Simulation summary

- orthorhombic InGa3N4 in Pmm2, at 4 gigapascals: DFT-r2SCAN distance from gallium to the furthest atom in its first coordination sphere 1.969 Å, volume change -2.103 %
- monoclinic Li2PbGeS3Se in Cm, biaxially strained by +2% in the (010) plane: DFT-PBEsol average volume per atom 21 Å^3/atom
- orthorhombic MgHg2ZnTe2S2 in Fmm2: DFT-HSE06 computed bandgap energy 0.9 eV
- hexagonal MgW4AlC2 in P-6m2: DFT-r2SCAN average volume per atom 14 Å^3/atom
- cubic Nb4Rh4SbAs3 in P-43m: r2SCAN+rVV10 density of states within about 0.4 eV of the Fermi energy 0.909 states/eV per atom
- trigonal PbZnSeTe in P3m1, in the CdZnSeTe lattice: DFT-r2SCAN (remark: without LO-TO splitting) highest optical phonon frequency at Γ 246 cm⁻¹
- Be4Te3O in P-43m: DFT (LDA) heat of formation -0.7 eV/atom
- WPtCu in P4/nmm: MACE-MPA-0 (machine-learned potential) c44 72.58 GPa, isotropic Poisson ratio (VRH) 0.333, isotropic aggregate V_P 4.228 km/s, polycrystalline shear wave velocity 2.117 km/s, elastic Debye temperature θ_D 288.6 K
- tetragonal LaPtSi3 in I4mm, in the LaPtGe3 lattice: DFT-HSE06 (remark: without LO-TO splitting) highest optical phonon frequency at Γ 342 cm⁻¹
- orthorhombic Ga4AlN4Sb in Imm2: DFT-PBEsol heat of formation -0.3 eV/atom
- bronze-phase TiO2: PET-OMAD-S (machine-learned potential) K_0 186 GPa [expt.: TiO2 (rutile, P42/mnm): bulk modulus 216 GPa (298 K)]
- tetragonal Hf2CrIn in P4/mmm, +0.8% [100] uniaxial strain: rev-vdW-DF2 density of states within about 0.2 eV of the Fermi energy 0.729 states/eV per atom, Fermi-surface average of v_F 3.153 10⁵ m/s, energy difference ΔE with respect to the unstrained lattice 0.450 meV per atom, uniaxial stress (+ tensile, − compressive) 0.971 GPa